ωB97M-V/SMD//B3LYP-D4 with 12 explicit outer waters and a learned potential's vibrations gives the aqueous conversion of [HfCl2(H2O)5]²⁺ (pentagonal bipyramidal, singlet) to [HfCl2(H2O)6]²⁺ (dodecahedral, singlet) (balanced by liquid water) (remark: not checked against measurements; unsure by about 10 kJ/mol) a standard Gibbs energy change at 25 °C of 7.0 kJ/mol. r2SCAN-D4/SMD//B3LYP-D4 with no outer waters gives the aqueous conversion of [Mn(C6H5N3)(H2O)5]²⁺ (octahedral, sextet, ligand bound by 1 ring N, protonated at ring N) to [Mn(C6H5N3)(H2O)4]²⁺ (trigonal bipyramidal, sextet, ligand bound by 1 ring N, protonated at ring N) (balanced by liquid water; ligand, in any protonation state: benzotriazole) (remark: not checked against measurements) a standard Gibbs energy change at 25 °C of 18.1 kJ/mol. ωB97M-V/SMD//B3LYP-D4 with no outer waters predicts that the aqueous conversion of [Sr(C4H4O6)(H2O)7] (capped square antiprismatic, singlet, ligand bound by 2 carboxyl O, protonated at alcohol O ×2) to [Sr(C4H4O6)(H2O)5] (dodecahedral, singlet, ligand bound by 2 alcohol OH and 1 carboxyl O, protonated at coordinated alcohol O ×2) (balanced by liquid water; ligand, in any protonation state: L-tartrate) (remark: not checked against measurements) has a standard Gibbs energy change at 25 °C of -17.5 kJ/mol. ωB97M-V/SMD//B3LYP-D4 with 12 explicit outer waters and a learned potential's vibrations predicts that the aqueous conversion of [Fe(CN)2(H2O)4] (octahedral, quintet, ligand bound by 2 C) to [Fe(CN)2(H2O)3] (trigonal bipyramidal, quintet, ligand bound by 2 C) (balanced by liquid water; ligand, in any protonation state: cyanide) (remark: not checked against measurements; unsure by about 10 kJ/mol) has a standard Gibbs energy change at 25 °C of 21.0 kJ/mol. r2SCAN-D4/SMD//B3LYP-D4 with no outer waters predicts that the aqueous conversion of [Cu(C2H4N4)(OH)] (linear, singlet, ligand bound by 1 ring N, protonated at ring N) to [Cu(C2H3N4)(H2O)] (linear, singlet, ligand bound by 1 ring N) (balanced by liquid water; ligand, in any protonation state: 3-amino-1,2,4-triazole) (remark: not checked against measurements) has a standard Gibbs energy change at 25 °C of 20.7 kJ/mol. r2SCAN-D4/SMD//B3LYP-D4 with no outer waters gives the aqueous conversion of [BiF3(H2O)2] (distorted square pyramidal, singlet) to [BiF3] (trigonal pyramidal, singlet) (water in the balanced reaction taken as liquid) (remark: not checked against measurements) a standard Gibbs energy change at 25 °C of 5.0 kJ/mol. r2SCAN-D4/SMD//B3LYP-D4 with no outer waters gives the aqueous conversion of [AlF5(H2O)]²⁻ (octahedral, singlet) to [AlF5]²⁻ (trigonal bipyramidal, singlet) (water in the balanced reaction taken as liquid) (remark: not checked against measurements) a standard Gibbs energy change at 25 °C of -14.9 kJ/mol. ωB97M-V/SMD//B3LYP-D4 with no outer waters predicts that the aqueous conversion of [Si(OH)3(H2O)2]⁺ (trigonal bipyramidal, singlet) to [Si(OH)3(H2O)]⁺ (tetrahedral, singlet) (water in the balanced reaction taken as liquid) (remark: not checked against measurements) has a standard Gibbs energy change at 25 °C of 9.1 kJ/mol. r2SCAN-D4/SMD//B3LYP-D4 with no outer waters predicts that the aqueous conversion of [TeO(OH)2(H2O)] (seesaw, singlet) to [TeO(OH)2] (trigonal pyramidal, singlet) (water in the balanced reaction taken as liquid) (remark: not checked against measurements) has a standard Gibbs energy change at 25 °C of -5.8 kJ/mol. PBE0-D3(BJ)/SMD//B3LYP-D4 with no outer waters predicts that the aqueous conversion of [Mg(C2H4O7P2)(H2O)4]²⁻ (octahedral, singlet, ligand bound by 2 phosphoryl O, protonated at alcohol O) to [Mg(C2H5O7P2)(OH)(H2O)]²⁻ (tetrahedral, singlet, ligand bound by 2 phosphoryl O, protonated at alcohol O and phosphoryl O) (balanced by liquid water; ligand, in any protonation state: 1-hydroxyethane-1,1-diphosphonate) (remark: not checked against measurements) has a standard Gibbs energy change at 25 °C of 19.7 kJ/mol. PBE0-D3(BJ)/SMD//B3LYP-D4 with no outer waters gives the aqueous conversion of [Sn(H2PO4)(H2O)4]⁺ (roughly square pyramidal, singlet, ligand bound by 1 phosphoryl O, protonated at phosphoryl O ×2) to [Sn(H2PO4)(H2O)2]⁺ (trigonal pyramidal, singlet, ligand bound by 1 phosphoryl O, protonated at phosphoryl O ×2) (balanced by liquid water; ligand, in any protonation state: phosphate) (remark: not checked against measurements) a standard Gibbs energy change at 25 °C of 10.3 kJ/mol. ωB97M-V/SMD//B3LYP-D4 with no outer waters predicts that the aqueous conversion of [Pb(NO3)2(H2O)2] (roughly pentagonal pyramidal, singlet, ligand bound by 4 O) to [Pb(NO3)2(H2O)] (square pyramidal, singlet, ligand bound by 4 O) (balanced by liquid water; ligand, in any protonation state: nitrate) (remark: not checked against measurements; a structure keeps a stray imaginary mode) has a standard Gibbs energy change at 25 °C of 1.1 kJ/mol. LC-ωPBE-D3(BJ)/SMD//B3LYP-D4 with no outer waters predicts that the aqueous conversion of [NbO(O2)(OH)3(H2O)]²⁻ (distorted pentagonal bipyramidal, singlet, ligand bound by 2 O) to [NbO(O2)(OH)3]²⁻ (pentagonal pyramidal, singlet, ligand bound by 2 O) (balanced by liquid water; ligand, in any protonation state: peroxide) (remark: not checked against measurements) has a standard Gibbs energy change at 25 °C of -8.0 kJ/mol. r2SCAN-D4/SMD//B3LYP-D4 with no outer waters predicts that the aqueous conversion of [Cu(C2H6O7P2)(H2O)]⁻ (distorted T-shaped, singlet, ligand bound by 2 phosphoryl O, protonated at alcohol O and phosphoryl O ×2) to [Cu(C2H6O7P2)(H2O)2]⁻ (T-shaped, singlet, ligand bound by 1 phosphoryl O, protonated at alcohol O and phosphoryl O ×2) (balanced by liquid water; ligand, in any protonation state: 1-hydroxyethane-1,1-diphosphonate) (remark: not checked against measurements) has a standard Gibbs energy change at 25 °C of 9.9 kJ/mol. ωB97M-V/SMD//B3LYP-D4 with 12 explicit outer waters and a learned potential's vibrations predicts that the aqueous conversion of [Al(C3H5O3)(H2O)4]²⁺ (octahedral, singlet, ligand bound by 1 alcohol OH and 1 carboxyl O, protonated at coordinated alcohol O) to [Al(C3H5O3)(H2O)5]²⁺ (octahedral, singlet, ligand bound by 1 carboxyl O, protonated at alcohol O) (balanced by liquid water; ligand, in any protonation state: L-lactate) (remark: not checked against measurements; unsure by about 10 kJ/mol) has a standard Gibbs energy change at 25 °C of 35.0 kJ/mol. LC-ωPBE-D3(BJ)/SMD//B3LYP-D4 with no outer waters predicts that the aqueous conversion of [Cu(NO2)(H2O)3] (roughly tetrahedral, singlet, ligand bound by 1 N) to [Cu(NO2)(H2O)] (linear, singlet, ligand bound by 1 N) (balanced by liquid water; ligand, in any protonation state: nitrite) (remark: not checked against measurements) has a standard Gibbs energy change at 25 °C of -10.9 kJ/mol. ωB97M-V/SMD//B3LYP-D4 with no outer waters gives the aqueous conversion of [Sb(SO4)(OH)(H2O)2] (seesaw, singlet, ligand bound by 1 sulfuryl O) to [Sb(HSO4)(OH)2(H2O)] (seesaw, singlet, ligand bound by 1 sulfuryl O, protonated at sulfuryl O) (balanced by liquid water; ligand, in any protonation state: sulfate) (remark: not checked against measurements) a standard Gibbs energy change at 25 °C of -3.3 kJ/mol. PBE0-D3(BJ)/SMD//B3LYP-D4 with no outer waters gives the aqueous conversion of [Fe(C4H4O6)(H2O)3] (octahedral, quintet, ligand bound by 1 alcohol OH and 2 carboxyl O, protonated at alcohol O and coordinated alcohol O) to [Fe(C4H4O6)(H2O)5] (octahedral, quintet, ligand bound by 1 carboxyl O, protonated at alcohol O ×2) (balanced by liquid water; ligand, in any protonation state: L-tartrate) (remark: not checked against measurements) a standard Gibbs energy change at 25 °C of 5.6 kJ/mol. PBE0-D3(BJ)/SMD//B3LYP-D4 with no outer waters predicts that the aqueous conversion of [Zn(H3SiO4)(H2O)5]⁺ (octahedral, singlet, ligand bound by 1 O, protonated at O ×3) to [Zn(H3SiO4)(H2O)4]⁺ (trigonal bipyramidal, singlet, ligand bound by 1 O, protonated at O ×3) (balanced by liquid water; ligand, in any protonation state: silicate) (remark: not checked against measurements) has a standard Gibbs energy change at 25 °C of 2.8 kJ/mol. ωB97M-V/SMD//B3LYP-D4 with no outer waters predicts that the aqueous conversion of [Fe(NH3)(OH)(H2O)3]⁺ (trigonal bipyramidal, quintet) to [Fe(NH3)(OH)(H2O)4]⁺ (octahedral, quintet) (water in the balanced reaction taken as liquid) (remark: not checked against measurements) has a standard Gibbs energy change at 25 °C of 1.9 kJ/mol. LC-ωPBE-D3(BJ)/SMD//B3LYP-D4 with no outer waters predicts that the aqueous conversion of [GaF2(OH)(H2O)3] (octahedral, singlet) to [GaF2(OH)(H2O)] (tetrahedral, singlet) (water in the balanced reaction taken as liquid) (remark: not checked against measurements) has a standard Gibbs energy change at 25 °C of -15.2 kJ/mol. LC-ωPBE-D3(BJ)/SMD//B3LYP-D4 with no outer waters gives the aqueous conversion of [Ag(CN)(H2O)2] (distorted T-shaped, singlet, ligand bound by 1 C) to [Ag(CN)(H2O)] (linear, singlet, ligand bound by 1 C) (balanced by liquid water; ligand, in any protonation state: cyanide) (remark: not checked against measurements) a standard Gibbs energy change at 25 °C of -7.8 kJ/mol. r2SCAN-D4/SMD//B3LYP-D4 with no outer waters predicts that the aqueous conversion of [La(H3SiO4)(H2O)7]²⁺ (square antiprismatic, singlet, ligand bound by 1 O, protonated at O ×3) to [La(H3SiO4)(H2O)8]²⁺ (capped square antiprismatic, singlet, ligand bound by 1 O, protonated at O ×3) (balanced by liquid water; ligand, in any protonation state: silicate) (remark: not checked against measurements) has a standard Gibbs energy change at 25 °C of 6.1 kJ/mol. ωB97M-V/SMD//B3LYP-D4 with no outer waters predicts that the aqueous conversion of [Ba(HPO4)(H2O)8] (capped square antiprismatic, singlet, ligand bound by 1 phosphoryl O, protonated at phosphoryl O) to [Ba(HPO4)(H2O)6] (dodecahedral, singlet, ligand bound by 1 phosphoryl O and 1 phosphoryl OH, protonated at coordinated phosphoryl O) (balanced by liquid water; ligand, in any protonation state: phosphate) (remark: not checked against measurements) has a standard Gibbs energy change at 25 °C of 6.3 kJ/mol.